{"formula": "Im-3m Li(100) on P42/mnm Ti2N(111)", "xc": "r2SCAN+rVV10", "work of separation [J/m²]": 1.98, "shortest distance across [Å]": 1.98, "contact potential [eV]": -1.08}
{"formula": "film of tetragonal Sn (101) on trigonal Pd3P2S8 (0001)", "xc": "r2SCAN+rVV10", "remark": "this method failed a lab check: work of separation", "work of separation [J/m²]": 0.147}
{"formula": "P4/nmm ZrSiS(001) on P212121 BaGeO3(001)", "xc": "r2SCAN+rVV10", "shortest distance across [Å]": 2.31, "interface dipole [eV]": 1.77}
{"formula": "cubic SnTe (100) grown on tetragonal Cs2HgO2 (001)", "xc": "r2SCAN+rVV10 with HSE06 band edges", "valence offset (film less substrate) [eV]": 0.431, "conduction offset (film less substrate) [eV]": -2.72}
{"formula": "film of cubic NaF (100) on monoclinic TaON (100), fit 2", "xc": "r2SCAN+rVV10", "work of separation [J/m²]": 0.562, "shortest distance across [Å]": 2.03, "interface dipole [eV]": -1.86}
{"formula": "fcc Au (111)/cubic CdSe (111)A, fit 4", "xc": "r2SCAN+rVV10 with HSE06 band edges", "remark": "this method failed a lab check: a barrier's change between two metals on one substrate", "electron barrier [eV]": 0.461, "hole barrier [eV]": 0.929, "observed": "Au on CdSe: Schottky barrier for electrons = 0.49 eV (298 K, vacuum-cleaved surface, photoresponse)"}
{"formula": "hexagonal WS2 (0001) grown on rhombohedral MoS2 (0001)", "xc": "r2SCAN+rVV10 with HSE06 band edges", "valence offset (film less substrate) [eV]": 0.233, "conduction offset (film less substrate) [eV]": 0.326}
{"formula": "CsCl-type TlCl (110) grown on β-TeO3 (01-12)", "xc": "r2SCAN+rVV10 with HSE06 band edges", "valence offset (film less substrate) [eV]": 3.04, "conduction offset (film less substrate) [eV]": 2.16}